DFT results

DFT (PBEsol) run on Ru3Ge (space group Fm-3m) finished: total magnetic moment per atom = 0.37 Bohr magnetons per atom